Relaxed structures from a DFT study of interstitial B at the prismatic ⟨a⟩ edge dislocation in Ti (P63/mmc)

They can include metastable forms and reference structures, such as a clean host or a free molecule. Learned potentials proposed many of the starting structures, and made any amorphous part.

The defect in the dipole's cell (BTi648), relaxed in PBEsol with the first 426 atoms held:
649
Lattice="39.0903 0 0 1.3669 30.2865 0 0 0 9.1859" pbc="T T T"
Ti 32.385 1.411 0.001
Ti 35.373 1.464 0.001
Ti 38.375 1.549 0.001
Ti 2.349 1.72 0.001
Ti 5.351 1.794 0.001
Ti 8.366 1.8 0.001
Ti 11.387 1.804 0.001
Ti 30.874 3.868 0.001
Ti 33.861 3.909 0.001
Ti 36.849 3.979 0.001
Ti 0.764 4.079 0.001
Ti 3.854 4.269 0.001
Ti 6.862 4.295 0.001
Ti 9.87 4.295 0.001
Ti 12.877 4.305 0.001
Ti 15.878 4.289 0.001
Ti 26.432 6.398 0.001
Ti 29.382 6.362 0.001
Ti 32.337 6.375 0.001
Ti 35.302 6.436 0.001
Ti 23.477 6.478 0.001
Ti 38.282 6.525 0.001
Ti 2.228 6.642 0.002
Ti 20.506 6.574 0.001
Ti 17.483 6.685 0.001
Ti 5.391 6.898 0.001
Ti 8.375 6.884 0.002
Ti 11.351 6.891 0.001
Ti 14.333 6.92 0.001
Ti 27.943 8.894 0.002
Ti 30.827 8.877 0.002
Ti 33.71 8.913 0.002
Ti 25.071 8.961 0.001
Ti 36.578 9 0.001
Ti 22.211 9.059 0.001
Ti 39.423 9.109 0.001
Ti 19.377 9.171 0.001
Ti 3.113 9.296 0.001
Ti 16.602 9.344 0.001
Ti 5.839 9.607 0.001
Ti 8.523 9.632 0
Ti 11.192 9.638 0.001
Ti 13.875 9.627 0
Ti 29.385 11.42 0.002
Ti 32.224 11.43 0.001
Ti 26.554 11.479 0.002
Ti 35.054 11.508 0.001
Ti 23.729 11.575 0.001
Ti 37.869 11.627 0.001
Ti 20.923 11.703 0.001
Ti 1.561 11.802 0.001
Ti 18.141 11.864 0.001
Ti 4.327 12.024 0.001
Ti 15.372 12.058 0
Ti 7.117 12.158 0
Ti 9.85 12.176 0
Ti 12.583 12.172 0
Ti 30.789 13.971 0.002
Ti 33.586 14.032 0.001
Ti 36.386 14.142 0.001
Ti 39.161 14.312 0.001
Ti 19.621 14.385 0.001
Ti 2.85 14.49 0
Ti 16.836 14.532 0
Ti 5.649 14.619 0
Ti 14.035 14.642 0
Ti 8.451 14.713 0
Ti 11.234 14.721 0
Ti 34.924 16.655 0.001
Ti 37.693 16.821 0.001
Ti 1.383 16.986 0.001
Ti 4.19 17.102 0
Ti 15.478 17.134 0
Ti 7.008 17.199 0
Ti 12.66 17.216 0
Ti 9.834 17.254 0
Ti 36.209 19.306 0.001
Ti 38.987 19.47 0.001
Ti 2.712 19.585 0
Ti 5.546 19.679 0
Ti 8.393 19.742 0
Ti 14.098 19.705 0
Ti 11.25 19.751 0
Ti 37.467 21.936 0.001
Ti 1.205 22.046 0.001
Ti 4.048 22.139 0
Ti 6.919 22.209 0
Ti 9.806 22.24 0
Ti 12.693 22.23 0
Ti 38.474 24.483 0.001
Ti 2.381 24.583 0.001
Ti 5.343 24.656 0.001
Ti 8.299 24.703 0.001
Ti 11.252 24.716 0.001
Ti 36.793 26.791 0.001
Ti 39.858 26.967 0.001
Ti 3.774 27.076 0.001
Ti 6.763 27.138 0.001
Ti 9.754 27.17 0.001
Ti 12.748 27.167 0.001
Ti 35.273 29.254 0.001
Ti 38.268 29.313 0.001
Ti 2.236 29.48 0.001
Ti 5.241 29.573 0.001
Ti 8.236 29.614 0.001
Ti 11.249 29.623 0.001
Ti 33.896 0.686 2.298
Ti 36.899 0.769 2.298
Ti 0.867 0.935 2.298
Ti 3.864 1.004 2.298
Ti 6.856 1.041 2.298
Ti 9.875 1.048 2.298
Ti 12.889 1.037 2.298
Ti 32.376 3.125 2.298
Ti 35.368 3.178 2.298
Ti 38.373 3.281 2.298
Ti 2.346 3.454 2.298
Ti 5.339 3.489 2.298
Ti 8.357 3.471 2.298
Ti 11.383 3.473 2.298
Ti 14.395 3.491 2.297
Ti 27.9 5.572 2.298
Ti 30.854 5.567 2.298
Ti 33.814 5.604 2.298
Ti 36.776 5.669 2.298
Ti 0.678 5.772 2.298
Ti 19.022 5.796 2.297
Ti 3.771 5.925 2.298
Ti 6.843 5.861 2.298
Ti 9.865 5.852 2.298
Ti 12.887 5.869 2.298
Ti 15.95 5.94 2.297
Ti 29.377 8.042 2.298
Ti 23.627 8.146 2.298
Ti 26.494 8.072 2.298
Ti 32.266 8.056 2.298
Ti 35.148 8.111 2.298
Ti 20.787 8.239 2.297
Ti 38.002 8.199 2.298
Ti 1.756 8.311 2.298
Ti 7.156 8.42 2.299
Ti 9.861 8.409 2.297
Ti 12.566 8.43 2.298
Ti 17.958 8.35 2.297
Ti 4.507 8.522 2.297
Ti 15.214 8.545 2.297
Ti 27.948 10.547 2.298
Ti 30.805 10.533 2.298
Ti 25.107 10.613 2.298
Ti 33.66 10.571 2.298
Ti 22.278 10.708 2.297
Ti 36.501 10.655 2.298
Ti 19.467 10.822 2.297
Ti 39.325 10.765 2.298
Ti 3.027 10.933 2.298
Ti 8.491 11.031 2.296
Ti 11.216 11.036 2.297
Ti 16.682 10.976 2.297
Ti 5.783 11.106 2.297
Ti 13.925 11.126 2.296
Ti 29.373 13.038 2.298
Ti 26.55 13.103 2.298
Ti 32.21 13.051 2.298
Ti 35.032 13.135 2.298
Ti 23.738 13.198 2.298
Ti 37.844 13.247 2.298
Ti 20.94 13.322 2.297
Ti 1.539 13.408 2.297
Ti 18.159 13.468 2.297
Ti 4.312 13.583 2.297
Ti 15.382 13.616 2.296
Ti 7.101 13.678 2.296
Ti 9.845 13.676 2.296
Ti 12.59 13.691 2.296
Ti 33.584 15.617 2.298
Ti 36.382 15.738 2.298
Ti 39.16 15.911 2.297
Ti 2.842 16.089 2.297
Ti 16.836 16.133 2.297
Ti 5.642 16.208 2.297
Ti 14.029 16.231 2.296
Ti 8.444 16.283 2.297
Ti 11.225 16.29 2.296
Ti 34.911 18.2 2.297
Ti 37.671 18.414 2.297
Ti 1.352 18.601 2.297
Ti 4.16 18.729 2.297
Ti 6.988 18.82 2.297
Ti 12.653 18.835 2.297
Ti 9.82 18.866 2.297
Ti 36.125 20.921 2.298
Ti 38.881 21.12 2.297
Ti 2.621 21.239 2.297
Ti 5.482 21.335 2.297
Ti 8.358 21.395 2.297
Ti 11.242 21.402 2.297
Ti 36.908 23.605 2.297
Ti 39.953 23.716 2.297
Ti 3.851 23.811 2.297
Ti 6.816 23.886 2.297
Ti 9.772 23.919 2.297
Ti 12.721 23.905 2.297
Ti 38.375 26.168 2.297
Ti 2.291 26.268 2.297
Ti 5.279 26.346 2.297
Ti 8.265 26.399 2.297
Ti 11.247 26.414 2.297
Ti 36.784 28.528 2.297
Ti 39.85 28.698 2.297
Ti 3.764 28.789 2.297
Ti 6.75 28.849 2.297
Ti 9.744 28.885 2.297
Ti 12.745 28.879 2.297
Ti 32.385 1.41 4.594
Ti 35.373 1.464 4.594
Ti 38.375 1.549 4.594
Ti 2.349 1.72 4.594
Ti 5.351 1.794 4.594
Ti 8.366 1.8 4.594
Ti 11.387 1.803 4.594
Ti 30.874 3.868 4.594
Ti 33.861 3.909 4.594
Ti 36.849 3.979 4.594
Ti 0.764 4.079 4.594
Ti 3.854 4.269 4.594
Ti 6.862 4.295 4.594
Ti 9.87 4.295 4.594
Ti 12.877 4.305 4.594
Ti 15.878 4.289 4.594
Ti 26.432 6.398 4.594
Ti 29.382 6.362 4.594
Ti 32.337 6.375 4.594
Ti 35.302 6.436 4.594
Ti 23.477 6.478 4.594
Ti 38.282 6.525 4.594
Ti 2.228 6.642 4.595
Ti 20.506 6.574 4.594
Ti 17.483 6.685 4.594
Ti 5.39 6.898 4.594
Ti 8.375 6.884 4.595
Ti 11.351 6.89 4.594
Ti 14.332 6.92 4.594
Ti 27.943 8.894 4.594
Ti 30.827 8.877 4.595
Ti 33.71 8.913 4.595
Ti 25.071 8.961 4.594
Ti 36.578 9 4.594
Ti 22.211 9.059 4.594
Ti 39.423 9.109 4.594
Ti 19.377 9.171 4.594
Ti 3.113 9.296 4.594
Ti 16.602 9.344 4.594
Ti 5.839 9.607 4.594
Ti 8.523 9.632 4.593
Ti 11.192 9.638 4.594
Ti 13.875 9.628 4.593
Ti 29.385 11.419 4.595
Ti 32.224 11.43 4.594
Ti 26.554 11.479 4.594
Ti 35.054 11.508 4.594
Ti 23.729 11.575 4.594
Ti 37.869 11.626 4.594
Ti 20.923 11.703 4.594
Ti 1.561 11.802 4.594
Ti 18.142 11.864 4.594
Ti 4.327 12.024 4.593
Ti 15.372 12.058 4.593
Ti 7.117 12.158 4.593
Ti 9.85 12.176 4.593
Ti 12.583 12.172 4.593
Ti 30.789 13.971 4.595
Ti 33.586 14.032 4.594
Ti 36.386 14.142 4.594
Ti 39.161 14.313 4.594
Ti 19.621 14.385 4.594
Ti 2.85 14.49 4.593
Ti 16.836 14.532 4.593
Ti 5.649 14.619 4.593
Ti 14.035 14.642 4.593
Ti 8.451 14.714 4.593
Ti 11.234 14.721 4.593
Ti 34.924 16.655 4.594
Ti 37.693 16.821 4.594
Ti 1.383 16.986 4.594
Ti 4.19 17.102 4.593
Ti 15.478 17.134 4.593
Ti 7.008 17.199 4.593
Ti 12.66 17.216 4.593
Ti 9.834 17.254 4.593
Ti 36.209 19.306 4.594
Ti 38.987 19.47 4.594
Ti 2.712 19.585 4.593
Ti 5.546 19.679 4.593
Ti 8.393 19.742 4.593
Ti 14.098 19.705 4.593
Ti 11.25 19.751 4.593
Ti 37.467 21.935 4.594
Ti 1.205 22.046 4.594
Ti 4.048 22.139 4.593
Ti 6.919 22.209 4.593
Ti 9.806 22.24 4.593
Ti 12.693 22.23 4.593
Ti 38.474 24.483 4.594
Ti 2.381 24.582 4.593
Ti 5.343 24.656 4.594
Ti 8.299 24.703 4.593
Ti 11.252 24.716 4.593
Ti 36.793 26.791 4.594
Ti 39.858 26.967 4.594
Ti 3.774 27.076 4.594
Ti 6.763 27.138 4.594
Ti 9.754 27.17 4.594
Ti 12.748 27.167 4.594
Ti 35.273 29.254 4.594
Ti 38.268 29.313 4.594
Ti 2.236 29.48 4.594
Ti 5.241 29.573 4.594
Ti 8.236 29.614 4.594
Ti 11.249 29.623 4.594
Ti 33.896 0.685 6.891
Ti 36.899 0.769 6.89
Ti 0.867 0.935 6.891
Ti 3.864 1.004 6.89
Ti 6.856 1.041 6.891
Ti 9.875 1.048 6.891
Ti 12.889 1.037 6.89
Ti 32.376 3.125 6.891
Ti 35.368 3.178 6.891
Ti 38.373 3.281 6.891
Ti 2.346 3.454 6.891
Ti 5.339 3.489 6.891
Ti 8.357 3.471 6.891
Ti 11.383 3.473 6.891
Ti 14.395 3.491 6.89
Ti 27.901 5.572 6.891
Ti 30.854 5.567 6.891
Ti 33.814 5.604 6.891
Ti 36.776 5.669 6.891
Ti 0.678 5.773 6.891
Ti 19.022 5.796 6.89
Ti 3.771 5.925 6.891
Ti 6.843 5.861 6.89
Ti 9.865 5.852 6.891
Ti 12.887 5.869 6.891
Ti 15.95 5.94 6.89
Ti 29.377 8.042 6.891
Ti 23.627 8.146 6.891
Ti 26.494 8.072 6.891
Ti 32.266 8.056 6.891
Ti 35.148 8.111 6.891
Ti 20.787 8.239 6.89
Ti 38.002 8.199 6.891
Ti 1.756 8.311 6.891
Ti 7.156 8.42 6.893
Ti 9.861 8.409 6.89
Ti 12.566 8.43 6.89
Ti 17.958 8.35 6.89
Ti 4.507 8.522 6.89
Ti 15.214 8.545 6.89
Ti 27.948 10.547 6.891
Ti 30.805 10.533 6.891
Ti 25.107 10.613 6.891
Ti 33.66 10.571 6.891
Ti 22.278 10.708 6.89
Ti 36.501 10.655 6.891
Ti 19.467 10.822 6.89
Ti 39.325 10.765 6.891
Ti 3.027 10.933 6.891
Ti 8.491 11.031 6.889
Ti 11.216 11.037 6.89
Ti 16.682 10.977 6.89
Ti 5.783 11.106 6.89
Ti 13.925 11.126 6.889
Ti 29.373 13.038 6.891
Ti 26.55 13.103 6.891
Ti 32.21 13.051 6.891
Ti 35.033 13.135 6.891
Ti 23.738 13.198 6.891
Ti 37.844 13.247 6.891
Ti 20.94 13.322 6.89
Ti 1.539 13.408 6.89
Ti 18.159 13.468 6.89
Ti 4.312 13.583 6.89
Ti 15.382 13.616 6.889
Ti 7.101 13.678 6.889
Ti 9.845 13.676 6.89
Ti 12.59 13.691 6.889
Ti 33.584 15.617 6.891
Ti 36.382 15.738 6.891
Ti 39.16 15.911 6.89
Ti 2.842 16.089 6.89
Ti 16.835 16.133 6.89
Ti 5.642 16.209 6.89
Ti 14.029 16.231 6.89
Ti 8.444 16.283 6.89
Ti 11.226 16.29 6.89
Ti 34.912 18.2 6.89
Ti 37.67 18.414 6.89
Ti 1.352 18.601 6.89
Ti 4.16 18.729 6.89
Ti 6.988 18.82 6.89
Ti 12.653 18.835 6.89
Ti 9.82 18.866 6.89
Ti 36.125 20.92 6.891
Ti 38.881 21.12 6.891
Ti 2.621 21.239 6.89
Ti 5.482 21.335 6.89
Ti 8.358 21.395 6.89
Ti 11.242 21.402 6.89
Ti 36.907 23.605 6.89
Ti 39.953 23.716 6.89
Ti 3.851 23.811 6.89
Ti 6.816 23.886 6.89
Ti 9.772 23.919 6.89
Ti 12.721 23.905 6.89
Ti 38.375 26.168 6.89
Ti 2.291 26.268 6.89
Ti 5.279 26.346 6.89
Ti 8.265 26.399 6.89
Ti 11.247 26.414 6.89
Ti 36.784 28.528 6.89
Ti 39.85 28.698 6.89
Ti 3.764 28.789 6.89
Ti 6.75 28.849 6.89
Ti 9.744 28.885 6.89
Ti 12.745 28.879 6.89
Ti 26.395 1.419 0
Ti 29.387 1.387 0.004
Ti 14.393 1.801 0
Ti 27.894 3.877 0.002
Ti 18.948 4.109 0
Ti 27.994 14.012 0.004
Ti 25.189 14.101 0.004
Ti 22.398 14.225 -0.001
Ti 26.622 16.628 0.009
Ti 29.401 16.581 0.011
Ti 32.141 16.574 0.007
Ti 23.856 16.752 0.006
Ti 21.088 16.911 0.004
Ti 33.465 19.146 0.004
Ti 28.053 19.171 0.03
Ti 30.764 19.228 0.016
Ti 25.278 19.311 0.007
Ti 19.763 19.529 0.012
Ti 26.761 21.707 0.014
Ti 34.739 21.734 0.006
Ti 29.408 21.854 0.016
Ti 32.103 21.854 0.018
Ti 21.253 22.034 0.006
Ti 35.362 24.341 0.006
Ti 29.306 24.417 0.012
Ti 32.323 24.416 0.011
Ti 20.048 24.522 0
Ti 27.73 26.776 0.014
Ti 30.766 26.804 0.011
Ti 33.803 26.786 0.004
Ti 29.248 29.23 0.007
Ti 32.275 29.225 0.006
Ti 24.109 22.144 0.169
B 24.383 24.813 1.138
Ti 21.921 23.729 2.146
Ti 21.897 0.75 2.292
Ti 24.877 0.685 2.287
Ti 27.871 0.658 2.299
Ti 30.892 0.656 2.297
Ti 18.84 0.937 2.285
Ti 15.874 0.994 2.291
Ti 26.386 3.133 2.293
Ti 29.379 3.105 2.297
Ti 23.401 3.179 2.295
Ti 20.421 3.289 2.29
Ti 17.371 3.46 2.295
Ti 24.947 5.619 2.295
Ti 22.001 5.691 2.297
Ti 30.778 15.544 2.301
Ti 27.98 15.587 2.302
Ti 25.184 15.685 2.309
Ti 22.39 15.809 2.3
Ti 19.614 15.999 2.297
Ti 26.626 18.14 2.298
Ti 29.399 18.088 2.311
Ti 32.13 18.091 2.306
Ti 23.853 18.302 2.305
Ti 21.115 18.511 2.296
Ti 18.3 18.646 2.286
Ti 15.48 18.763 2.293
Ti 28.082 20.623 2.333
Ti 30.745 20.636 2.312
Ti 33.414 20.625 2.303
Ti 25.374 20.703 2.328
Ti 22.651 20.975 2.307
Ti 19.833 21.215 2.268
Ti 17.004 21.283 2.288
Ti 14.122 21.351 2.295
Ti 33.769 23.346 2.303
Ti 30.811 23.387 2.316
Ti 18.638 23.719 2.272
Ti 15.654 23.849 2.283
Ti 26.143 25.91 2.278
Ti 29.251 25.958 2.311
Ti 32.277 25.972 2.304
Ti 35.277 25.985 2.3
Ti 20.16 26.246 2.265
Ti 17.221 26.311 2.275
Ti 14.224 26.374 2.293
Ti 24.764 28.502 2.302
Ti 27.732 28.468 2.295
Ti 30.753 28.473 2.302
Ti 33.777 28.472 2.3
Ti 21.678 28.693 2.277
Ti 15.728 28.836 2.288
Ti 18.699 28.755 2.287
Ti 27.881 23.352 2.358
Ti 23.167 26.214 2.385
Ti 24.902 23.358 2.63
Ti 21.257 21.983 4.519
Ti 20.12 24.543 4.476
Ti 26.397 1.436 4.59
Ti 29.395 1.395 4.593
Ti 23.418 1.468 4.59
Ti 20.424 1.563 4.582
Ti 17.38 1.742 4.589
Ti 14.393 1.803 4.59
Ti 24.914 3.933 4.592
Ti 27.896 3.879 4.593
Ti 21.937 4.008 4.592
Ti 18.949 4.111 4.589
Ti 27.995 14.013 4.597
Ti 25.191 14.094 4.599
Ti 22.398 14.222 4.599
Ti 26.641 16.621 4.609
Ti 29.405 16.578 4.604
Ti 32.141 16.572 4.598
Ti 23.845 16.736 4.603
Ti 21.083 16.901 4.596
Ti 18.288 17.035 4.598
Ti 33.466 19.148 4.598
Ti 25.325 19.187 4.612
Ti 28.044 19.181 4.605
Ti 30.761 19.234 4.605
Ti 19.75 19.521 4.557
Ti 16.931 19.62 4.581
Ti 34.739 21.736 4.599
Ti 26.727 21.799 4.632
Ti 29.409 21.862 4.606
Ti 32.102 21.853 4.605
Ti 18.441 22.09 4.603
Ti 15.572 22.178 4.579
Ti 35.367 24.34 4.597
Ti 29.367 24.424 4.63
Ti 32.343 24.416 4.608
Ti 23.119 24.453 4.638
Ti 17.144 24.632 4.555
Ti 14.2 24.688 4.592
Ti 24.832 26.785 4.619
Ti 27.785 26.827 4.583
Ti 30.794 26.813 4.598
Ti 33.808 26.787 4.599
Ti 18.698 27.047 4.587
Ti 21.622 26.986 4.573
Ti 15.734 27.127 4.574
Ti 29.265 29.242 4.595
Ti 32.28 29.234 4.596
Ti 23.268 29.269 4.58
Ti 26.288 29.283 4.593
Ti 20.215 29.506 4.57
Ti 14.255 29.613 4.592
Ti 17.236 29.573 4.585
Ti 22.554 19.414 4.652
Ti 24.014 21.785 4.684
Ti 26.443 24.4 4.68
Ti 21.413 23.599 6.74
Ti 24.776 23.531 6.824
Ti 18.591 23.787 6.844
Ti 23.128 26.273 6.797
Ti 24.893 0.697 6.893
Ti 27.879 0.663 6.89
Ti 30.894 0.657 6.894
Ti 21.881 0.766 6.872
Ti 18.84 0.932 6.885
Ti 15.867 0.995 6.883
Ti 26.389 3.137 6.892
Ti 29.381 3.107 6.892
Ti 23.403 3.188 6.884
Ti 20.412 3.29 6.887
Ti 17.372 3.462 6.887
Ti 24.948 5.62 6.891
Ti 21.999 5.693 6.888
Ti 30.779 15.544 6.896
Ti 27.98 15.589 6.902
Ti 25.182 15.691 6.896
Ti 22.393 15.827 6.898
Ti 19.62 15.989 6.893
Ti 29.395 18.09 6.903
Ti 32.128 18.089 6.896
Ti 26.635 18.16 6.918
Ti 23.873 18.323 6.902
Ti 21.081 18.517 6.894
Ti 18.31 18.671 6.886
Ti 15.486 18.753 6.887
Ti 28.089 20.602 6.913
Ti 30.75 20.629 6.907
Ti 33.414 20.628 6.896
Ti 25.36 20.785 6.905
Ti 19.866 21.126 6.876
Ti 16.971 21.262 6.875
Ti 14.118 21.358 6.884
Ti 27.883 23.318 6.93
Ti 33.774 23.349 6.903
Ti 30.818 23.376 6.917
Ti 15.671 23.84 6.876
Ti 26.303 25.994 6.892
Ti 29.263 25.98 6.902
Ti 32.273 25.975 6.899
Ti 35.278 25.983 6.893
Ti 20.188 26.176 6.865
Ti 17.173 26.307 6.878
Ti 14.223 26.384 6.883
Ti 27.752 28.478 6.901
Ti 30.764 28.478 6.898
Ti 33.779 28.474 6.893
Ti 24.775 28.551 6.867
Ti 21.639 28.695 6.871
Ti 15.732 28.828 6.883
Ti 18.708 28.765 6.871
Ti 22.686 21.173 6.977
Ti 22.93 24.461 8.78
Ti 18.413 22.093 9.143
Ti 24.715 26.737 9.131
Ti 23.404 1.476 9.174
Ti 20.433 1.556 9.18
Ti 17.379 1.743 9.18
Ti 24.91 3.928 9.185
Ti 21.939 4.012 9.182
Ti 18.289 17.036 9.179
Ti 22.563 19.423 9.174
Ti 16.931 19.624 9.184
Ti 15.562 22.173 9.18
Ti 26.247 24.309 9.176
Ti 17.141 24.623 9.179
Ti 14.199 24.691 9.176
Ti 21.668 26.946 9.154
Ti 15.725 27.129 9.185
Ti 18.707 27.065 9.153
Ti 23.269 29.296 9.157
Ti 26.242 29.25 9.181
Ti 20.217 29.488 9.18
Ti 14.255 29.616 9.183
Ti 17.244 29.57 9.175
